Simulation summary

Calculations on fluorine at an interstitial site in MgZn3Se4 (P-43m) (chemically ordered alloy) with DFT-r2SCAN yield a minimum F–Mg interatomic distance in charge state +1 of 1.93 Å.